Calculated properties

Within r2SCAN+rVV10 shifted to the HSE06 gap, Cs2PbPuSe4 [P2/m] is found to have a refractive index at 589 nm for light polarized at 30° to a of 2.56, a principal refractive index at 589 nm (axis inclined 47° to c) of 2.58 and a refractive index at 589 nm for light polarized along b of 2.65.
SnFe2Cl6 [#12] was studied in r2SCAN+U shifted to the HSE06 gap, where its refractive index at 589 nm for light polarized at 11° to a equals 2.07, its refractive index at 589 nm for light polarized along b equals 2.08 and its principal refractive index at 589 nm (axis inclined 12° to c) equals 2.09.
Within r2SCAN shifted to the HSE06 gap, AgVO2F2 [P21/m] is found to have a refractive index at 589 nm for light polarized at 25° to a of 2.12, a principal refractive index at 589 nm (axis inclined 42° to c) of 2.37 and a refractive index at 589 nm for light polarized along b of 2.45.
Within r2SCAN shifted to the HSE06 gap, LaSrON [#57] is found to have an index of refraction for a-polarized light (589 nm) of 2.24, a refractive index at 589 nm for light polarized along b of 2.38 and a n (E ∥ c, λ = 589 nm) of 2.37.
AmFr2Te3O12 [#166] was studied in r2SCAN shifted to the HSE06 gap, where its RI at 589 nm (polarization ⊥ c) equals 1.90 and its n (E ∥ c, λ = 589 nm) equals 2.01.
Within r2SCAN shifted to the HSE06 gap, EuCsP4O12 [#14] is found to have a refractive index at 589 nm for light polarized at 61° to a of 1.59, a principal refractive index at 589 nm (axis inclined 27° to c) of 1.62 and a refractive index at 589 nm for light polarized along b of 1.62.
K3La2BiS6 [C2/m] was studied in r2SCAN+rVV10 shifted to the HSE06 gap, where its refractive index along c* at a wavelength of 589 nm equals 2.32, its index of refraction for a-polarized light (589 nm) equals 2.52 and its refractive index at 589 nm for light polarized along b equals 2.52.
AuSr2P [#166] was studied in r2SCAN+rVV10 shifted to the HSE06 gap, where its RI at 589 nm (polarization ⊥ c) equals 3.50 and its n (E ∥ c, λ = 589 nm) equals 3.69.